DFT results

Crystal, Symmetry, System, Method, Strain along the (0001) plane normal [%]
Sn2S3Se, P3m1, biaxially strained by +1% in the (0001) plane, PBE+D3(BJ), -0.862
ZnSiN2, P3m1, biaxially strained by +1.5% in the (0001) plane, GGA-PBE, -0.625
TiPS3, R-3, biaxially strained by +2% in the (0001) plane, PBE+D3(BJ), -1.765
wurtzite ZnO, P63mc, +0.75% biaxial strain in the (0001) plane, GGA-PBEsol, -0.782
ZrTiNb2N4, R3m, biaxially strained by +1% in the (0001) plane, r²SCAN, -0.899
HfMoN2, P-6m2, biaxially strained by -2% in the (0001) plane, GGA-PBEsol, 2.004
SnSiGe2, P3m1, +0.8% biaxial strain in the (0001) plane, GGA-PBE, -0.367
CdZnSSe, R3m, biaxially strained by +1% in the (0001) plane, GGA-PBEsol, -0.728
MgTiNi2Bi2, R3m, biaxially strained by -1% in the (0001) plane, GGA-PBEsol, 0.783
Cu3Se2Te, P3m1, biaxially strained by -1% in the (0001) plane, GGA-PBEsol, 0.634
Nb3CN2, P-3m1, +2.4% biaxial strain in the (0001) plane, GGA-PBEsol, -2.491
Mn2SSe, R-3m, +3% biaxial strain in the (0001) plane, GGA-PBEsol, -2.769
Ta4VN5, P-6m2, -0.8% biaxial strain in the (0001) plane, r²SCAN, 0.278
Cr2PtSe2Te4, P3m1, biaxially strained by +3% in the (0001) plane, rev-vdW-DF2, -3.221
WMo3Se2Te6, P3m1, biaxially strained by +1.2% in the (0001) plane, r2SCAN+rVV10, -0.585
Al3P2As, P3m1, +2.4% biaxial strain in the (0001) plane, GGA-PBE, -1.149
WNb3S8, P-6m2, biaxially strained by -1% in the (0001) plane, PBE+D3(BJ), 0.267
HfWN2, P-6m2, biaxially strained by -2.4% in the (0001) plane, GGA-PBE, 1.907
beta-Si3N4, -, biaxially strained by -1.5% in the (0001) plane, GGA-PBE, 0.663
Si5Ge2Sn3, R3m, biaxially strained by -3% in the (0001) plane, GGA-PBEsol, 2.326
GaAlN2, P3m1, biaxially strained by +2% in the (0001) plane, GGA-PBEsol, -1.044
BiSbSTe2, R3m, biaxially strained by -1% in the (0001) plane, PBE+D3(BJ), 1.079
MnSnN2, P3m1, biaxially strained by +0.75% in the (0001) plane, rev-vdW-DF2, -0.256
Hf2Ti3N5, R-3m, biaxially strained by +2% in the (0001) plane, GGA-PBE, -1.500
TaNb4C5, R-3m, biaxially strained by +4.5% in the (0001) plane, GGA-PBE, -3.137
V2NbN3, P-6, +0.75% biaxial strain in the (0001) plane, r²SCAN, -0.311
Li2NbBiO6, R3, -1% biaxial strain in the (0001) plane, GGA-PBEsol, 0.013
SnSb2Te4, R-3m, -1.6% biaxial strain in the (0001) plane, rev-vdW-DF2, 1.881
Ga3Sb2As, P3m1, biaxially strained by -0.75% in the (0001) plane, GGA-PBEsol, 0.387
RuCoNiSi6, P3m1, biaxially strained by -0.75% in the (0001) plane, GGA-PBE, 0.863
Ge2SbAsTe5, P3m1, biaxially strained by +0.5% in the (0001) plane, rev-vdW-DF2, -0.480
Cd2AlIn3O8, R-3m, biaxially strained by +1.2% in the (0001) plane, GGA-PBE, -0.944